r2SCAN predicts that an O atom (bonded to 2 In, 1 Ga and 1 Zn; 3.85 Å from the defect) at an O vacancy (charge +2; the missing O was bonded to 1 In, 1 Ga and 1 Zn; nearest metals In at 2.5 Å, Zn at 2.7 Å, Ga at 2.8 Å, Zn at 3.0 Å and In at 3.1 Å) in low-density a-InGaZnO4 (ρ = 5.24 g/cm³) (remark: such values missed their lab check; a learned potential made the glass; the sign means little, as η is near 1) has a quadrupole coupling C_Q of ¹⁷O of -2.55 MHz and a field-gradient asymmetry η of 0.96.
LAK on r²SCAN geometries predicts that an O atom (bonded to 1 Ga and 2 Zn; 3.83 Å from the defect) at interstitial H (charge -1; as a hydroxyl; nearest metals Zn at 2.4 Å, Zn at 2.4 Å, Zn at 2.6 Å, Zn at 2.7 Å and In at 2.7 Å) in amorphous In-Ga-Zn-O (In:Ga:Zn = 1:3:6) (remark: such values missed their lab check; a learned potential made the glass; it may ionize in a larger cell; metals trap two of the electrons, and in HSE06 such forms are almost never as stable as charge +1) has a quadrupole coupling C_Q of ¹⁷O of 4.52 MHz.
LAK on r²SCAN geometries gives an O atom (bonded to 3 In and 1 Zn at 1.94 to 2.42 Å) in non-crystalline In-Zn oxide of metal composition In:Zn = 2:1 (defect-free, melt-quenched sample 1) (remark: such values missed their lab check; a learned potential made the glass) a quadrupole coupling C_Q of ¹⁷O of -2.77 MHz.
r²SCAN with semicore states gives an O atom (bonded to 4 In at 2.13 to 2.29 Å) in amorphous In2O3 (a-In2O3) (defect-free, melt-quenched sample 1) (remark: such values missed their lab check; a learned potential made the glass) a quadrupole coupling C_Q of ¹⁷O of 2.55 MHz.
HSE06 on r²SCAN geometries gives an O atom (bonded to 2 Ga and 1 Zn; 3.92 Å from the defect) at interstitial H (charge -1; as a hydroxyl; nearest metals Zn at 2.3 Å, Ga at 2.3 Å, Ga at 2.5 Å, Ga at 3.2 Å and Zn at 3.3 Å) in non-crystalline Ga-Zn oxide of metal composition Ga:Zn = 1:1 (remark: such values missed their lab check; a learned potential made the glass; it may ionize in a larger cell; metals trap two of the electrons, and in HSE06 such forms are almost never as stable as charge +1; includes a lasting rearrangement of the glass; the sign means little, as η is near 1) a quadrupole coupling C_Q of ¹⁷O of -5.05 MHz.
r2SCAN gives an O atom (bonded to 3 In and 1 Zn; 3.97 Å from the defect) at interstitial H (charge -1; as a hydroxyl; nearest metals Zn at 2.2 Å, In at 2.4 Å, In at 2.6 Å, In at 2.7 Å and Ga at 3.0 Å) in amorphous In-Ga-Zn-O (In:Ga:Zn = 3:1:2) (remark: such values missed their lab check; a learned potential made the glass; metals trap two of the electrons, and in HSE06 such forms are almost never as stable as charge +1; the sign means little, as η is near 1) a quadrupole coupling C_Q of ¹⁷O of 1.81 MHz and a field-gradient asymmetry η of 0.96.
LAK on r²SCAN geometries gives an O atom (bonded to 2 In, 1 Ga and 1 Zn; 3.47 Å from the defect) at an O vacancy holding one H (charge -1; as H on metal; the missing O was bonded to 2 In and 2 Zn; nearest metals In at 2.2 Å, In at 2.2 Å, Zn at 2.5 Å, Zn at 2.9 Å and Zn at 3.0 Å) in amorphous In-Ga-Zn oxide (In:Ga:Zn = 2:1:2) (remark: such values missed their lab check; a learned potential made the glass; it may ionize in a larger cell; metals trap two of the electrons, and in HSE06 such forms are almost never as stable as charge +1; includes a lasting rearrangement of the glass) a quadrupole coupling C_Q of ¹⁷O of -1.09 MHz.
r2SCAN predicts that an O atom (bonded to 3 In and 1 Ga at 1.87 to 2.49 Å) in amorphous In-Ga-Zn-O (In:Ga:Zn = 10:1:1) (defect-free, melt-quenched sample 4) (remark: such values missed their lab check; a learned potential made the glass) has a quadrupole coupling C_Q of ¹⁷O of 2.97 MHz and a field-gradient asymmetry η of 0.27.